Computed values

Cl-adsorbed Si(100) (θ = 6.8 Cl/nm², clean starting surface: p(2×2), buckled dimers), removal of one surface atom as SiCl2(g), 1.18 nm² cell | HSE06//r²SCAN+rVV10 (remark: not checked against measurements; an upper bound) | lowest removal energy found among the sites, with any ligands supplied by the surface: 5.15 eV